Ga4LuY3 in Cm, #8 was studied in SG4, where its volume equals 23 Å³/atom.